DFT results

Task: estimate the r2SCAN result for monoclinic AgGaSeS in Cc.
Answer: optical dielectric constant calculated with r2SCAN 6.88

When AgGaSe2 (I-42d) is measured, the electronic permittivity is 6.8 (chalcopyrite).
Task: estimate the r2SCAN result for chalcopyrite AgGaSe2.
Answer: optical dielectric constant calculated with r2SCAN 7.75

Task: estimate the r2SCAN result for Ag2MgGeS4 in I-4.
Answer: optical dielectric constant calculated with r2SCAN 5.75

Task: estimate the r2SCAN result for MgTe in F-43m.
Answer: optical dielectric constant calculated with r2SCAN 4.97

Task: estimate the r2SCAN result for tetragonal In2AsP in P-4m2.
Answer: optical dielectric constant calculated with r2SCAN 11.27

Task: estimate the r2SCAN result for eulytite (Bi4Si3O12).
Answer: optical dielectric constant calculated with r2SCAN 3.93

Task: estimate the r2SCAN result for monoclinic NaInGeSe4 in P2_1/c.
Answer: optical dielectric constant calculated with r2SCAN 5.32

Q: What does r2SCAN give for wolframite-type ScTaO4?
A: The optical dielectric constant calculated with r2SCAN is 4.67.

When TiO2 (P42/mnm) is measured, the electronic permittivity is 7.37 (rutile, weighted mean over directions).
Q: What does r2SCAN give for rutile TiO2 in P42/mnm?
A: The optical dielectric constant calculated with r2SCAN is 6.94.

Task: estimate the r2SCAN result for orthorhombic TlNbB2O6 in Pna2_1.
Answer: optical dielectric constant calculated with r2SCAN 3.76

Q: What does r2SCAN give for Tl3VO4 in Imm2?
A: The optical dielectric constant calculated with r2SCAN is 5.49.

Q: What does r2SCAN give for orthorhombic titanium tin oxide Ti3SnO8 in Cmmm?
A: The optical dielectric constant calculated with r2SCAN is 6.09.

Task: estimate the r2SCAN result for trigonal lithium cerium phosphide Li2CeP2 in P-3m1.
Answer: optical dielectric constant calculated with r2SCAN 12.22

Task: estimate the r2SCAN result for monoclinic bismuth sulfide BiS2 in C2/m.
Answer: optical dielectric constant calculated with r2SCAN 11.97

Task: estimate the r2SCAN result for MgAl2S4 in Imma.
Answer: optical dielectric constant calculated with r2SCAN 5.28

Task: estimate the r2SCAN result for tetragonal MgGa2GeN4 in I-42m.
Answer: optical dielectric constant calculated with r2SCAN 5.13

Q: What does r2SCAN give for K2ZrTe3 in P21/c?
A: The optical dielectric constant calculated with r2SCAN is 9.03.

Task: estimate the r2SCAN result for KTl(CN)4 in I41/a.
Answer: optical dielectric constant calculated with r2SCAN 2.41

Task: estimate the r2SCAN result for orthorhombic rhenium phosphide ReP3 in Pnma.
Answer: optical dielectric constant calculated with r2SCAN 21.68

Task: estimate the r2SCAN result for Mg2ZnS3 in Cc.
Answer: optical dielectric constant calculated with r2SCAN 4.24

Task: estimate the r2SCAN result for stannite Cu2ZnSiTe4.
Answer: optical dielectric constant calculated with r2SCAN 10.83

Q: What does r2SCAN give for tetragonal Ag2InBSe4 in I-4?
A: The optical dielectric constant calculated with r2SCAN is 8.19.

Q: What does r2SCAN give for trigonal Ta3SeI3Br4 in P3m1?
A: The optical dielectric constant calculated with r2SCAN is 6.99.

Q: What does r2SCAN give for hexagonal barium thorium nitride BaThN2 in P6_3/mmc?
A: The optical dielectric constant calculated with r2SCAN is 7.93.